Simulation summary

Q: What does r2SCAN with semicore states give for a Zn atom (bonded to 5 O at 1.96 to 2.44 Å) in amorphous InGaZnO4 (quenched, defect-free, sample ID 3) (remark: such values missed their lab check; a learned potential made the glass; the sign means little, as η is near 1)?
A: The QCC C_Q for Zn-67 is -26.5 MHz.

Task: estimate the r²SCAN result for a Zn atom (bonded to 4 O; 3.61 Å from the defect) at an O vacancy holding one H (charge +1; as H on metal; the missing O was bonded to 4 In; nearest metals In at 1.9 Å, In at 2.3 Å, In at 2.3 Å, In at 2.4 Å and In at 3.8 Å) in amorphous multicomponent oxide with In, Ga and Zn cations in a mole ratio of 5:1:6 (remark: such values missed their lab check; a learned potential made the glass).
Answer: QCC C_Q for Zn-67 -20.9 MHz and quadrupolar asymmetry parameter η_Q 0.51

Task: estimate the HSE06 on r2SCAN geometries result for a Zn atom (with a share of the trapped electrons; neighbours O at 1.95, 2.04 and 2.11 Å; nearest metal Zn at 2.48 Å; 1.89 Å from the defect) at an O vacancy holding one H (charge -1; as H on metal; the missing O was bonded to 1 In and 3 Zn; nearest metals Zn at 1.9 Å, Zn at 2.0 Å, Zn at 2.1 Å, In at 2.1 Å and Zn at 3.0 Å) in indium zinc oxide (amorphous, 1 In per 3 Zn) (remark: such values missed their lab check; a learned potential made the glass; it may ionize in a larger cell; metals trap two of the electrons, and in HSE06 such forms are almost never as stable as charge +1).
Answer: QCC C_Q for Zn-67 15.5 MHz and quadrupolar asymmetry parameter η_Q 0.74

Q: What does r²SCAN give for a Zn atom (bonded to 4 O and 1 H; to 5 O without the defect; 1.83 Å from the defect) at interstitial H (charge -1; as H on metal; nearest metals Zn at 1.7 Å, Zn at 1.8 Å, Zn at 2.4 Å, Zn at 2.6 Å and Zn at 2.6 Å) in amorphous multicomponent oxide with In, Ga and Zn cations in a mole ratio of 1:1:4 (remark: such values missed their lab check; a learned potential made the glass; usually not the lowest form at this charge)?
A: The QCC C_Q for Zn-67 is 11.6 MHz and the quadrupolar asymmetry parameter η_Q is 0.37.

Task: estimate the LAK on r2SCAN geometries result for a Zn atom (bonded to 4 O at 1.92 to 2.11 Å) in amorphous multicomponent oxide with In, Ga and Zn cations in a mole ratio of 1:3:6 (quenched, defect-free, sample ID 1) (remark: such values missed their lab check; a learned potential made the glass).
Answer: QCC C_Q for Zn-67 22.6 MHz